First-principles data

Within r²SCAN, CaYB (Cmcm, no. 63) is found to have a bare plasma frequency ωpl of 2.30 eV, a root mean square (RMS) electron velocity on the Fermi surface of 3.10 ×10⁵ m/s, a resistivity–mean free path product (ρλ) of 35.2 ×10⁻¹⁶ Ω m², a lowest free-carrier plasma energy of 0.66 eV, a max. plasma freq. of 3.47 eV and a product of resistivity and electron mean free path along the most favourable axis of 17.2 ×10⁻¹⁶ Ω m².